{"compound": "θ-CuAl2 (112)[1-10] STGB containing Ag substituted for Cu", "system": "solute coverage 1.21 atoms/nm²", "method": "RPBE", "remark": "not checked against measurements; may include another fault beside the boundary; a lower structure may exist", "most-stable-site segregation energy, bulk CuAl2 same-site reference, negative when bound [eV]": -0.37}